First-principles data

1. unsupported 8-cation-layer ZrO2 (110) slab cleaved from the monoclinic P21/c phase, 1 × (O → 2 F) per face per cell, cell area 39 Å²: one-shot HSE06 on r²SCAN+rVV10 orbitals and geometries (remark: not checked against measurements; the k-mesh can miss a band edge) average ionization potential of the two surfaces 9.04 eV, Eea averaged over the two sides 3.58 eV, calculated Eg (counting any surface states) 5.45 eV
2. polar o-phase (Pca21) HfO2 (101) film with 8 layers of metal ions and vacuum on both sides, polar axis along c, 1 × (O → 2 Cl) per face per 36 Å² cell, face polarity as cut: r²SCAN+rVV10 (remark: not checked against measurements; the film left that phase as it relaxed, and what it became depends on the search; the k-mesh can miss a band edge) ionization potential E_vac − E_VBM at the positively polarized surface 8.34 eV, ionization energy of the negative polar surface 8.34 eV, electron affinity (positive polarization face) 3.97 eV, P− surface electron affinity 3.97 eV, calculated Eg (counting any surface states) 4.37 eV
3. a free-standing (011) film of 6 cation layers cut from polar orthorhombic (Pca21) Hf0.5Zr0.5O2, polar axis c, Hf and Zr in alternate planes, with 1 × (F⁻ added on the positive face and O replaced by F on the negative face) per 37 Å² cell: one-shot HSE06 on r²SCAN+rVV10 orbitals and geometries (remark: this method missed its lab check; the k-mesh can miss a band edge) bulk-referenced ionization potential of the positively polarized surface 9.29 eV, ionization energy from the bulk VBM at the negative polar surface 7.39 eV